DFT results

r²SCAN with half a core hole predicts that an O atom (neighbours Ga at 1.85 Å (which has 5 O), Ga at 1.90 Å (5 O), Ga at 1.91 Å (5 O)) in a-InGaZnO$_4$ (low density, 4.75 g/cc) (defect-free, quenched sample 5, 1 eV broadening, energy scale calibrated to ZnO's measured peak) (remark: not checked against measurements; a learned potential made the glass) has an absolute height of the 1st of 3 peaks in the oxygen K-edge absorption spectrum of 1.10 Mb, a X-ray absorption cross-section σ at the 2nd of 3 O K-edge peaks of 0.80 Mb and an O K-edge absorption cross section at the 3rd of 3 peaks of 0.58 Mb.